{"compound": "a single Ru adatom on W(110) under 3% of biaxial compression", "method": "r²SCAN+rVV10", "distance to the nearest W atom (at its lowest site) [Å]": 2.40, "height above the clean surface's outermost atom (at its lowest site) [Å]": 1.85, "Bader charge (at its lowest site) [e]": -0.60, "magnitude of its Hirshfeld spin moment (at its lowest site) [μB]": 0.00}